DFT results

the reaction Ru(Me-amd)2(CO)2* → Ru(Me-amd)2(CO)* + CO* on Ru(0001) precovered with 1.3 Me-amd per nm², 1.59 nm² cell, Me-amd: N,N'-dimethylacetamidinate / r2SCAN+rVV10//rev-vdW-DF2 (remark: the same calculation in rev-vdW-DF2 missed its lab check on clean surfaces' barriers; the search may have missed a lower arrangement of the layer) / activation energy from the adsorbed reactant: 0.25 eV / energy of the activated complex relative to the reactant in the gas phase: -4.72 eV
reaction Ir(MeCp)(chd)* → Ir(cyclo[CH2CHCHCHCHCH])(MeCp)* + H* on Ir(211) precovered with 7.7 CO per nm², 1.82 nm² cell, chd: 1,3-cyclohexadiene / r2SCAN+rVV10//rev-vdW-DF2 (remark: the same calculation in rev-vdW-DF2 missed its lab check on clean surfaces' barriers; an adsorbate's ring lies on the surface, and has nearly left its metal; the top lies below the separated reactants or products) / activation energy from the adsorbed reactant: -0.17 eV